First-principles data

the transition state of the gas-phase protolysis Ru(C2H5)Cp(CO)2 + CH3OH → Ru(CH3O)Cp(CO)2 + C2H6 (singlet path, step 1 of 2) was studied in ωB97X-D3(BJ), where its r(Ru–C) of the scissile bond equals 2.28 Å, its Mayer bond order of the Ru–C bond broken in the reaction equals 0.62, its r(H–O) of the scissile bond equals 1.21 Å, its Mayer bond order of the H–O bond broken in the reaction equals 0.45, its r(Ru–O) for the bond made in the reaction equals 2.79 Å and its MBO(Ru–O) for the bond formed during the reaction equals 0.00. an intermediate of the gas-phase reaction Ru(C2H5)Cp(CO)2 + C6H5OH → Ru(OC6H5)Cp(CO)2 + C2H6 (singlet, whose only reacting bonds are the old Ru-C and the new H-C, off the path; second reactant: a molecular model of a phenolic hydroxyl; surface modeled: an oxidised carbon mask, or a resist) was studied in ωB97X-D3(BJ), where its r(Ru–C) of the scissile bond equals 2.57 Å, its Mayer bond order of the Ru–C bond broken in the reaction equals 0.35, its r(H–O) of the scissile bond equals 2.27 Å, its Mayer bond order of the H–O bond broken in the reaction equals 0.09, its r(Ru–O) for the bond made in the reaction equals 3.68 Å and its MBO(Ru–O) for the bond formed during the reaction equals 0.00.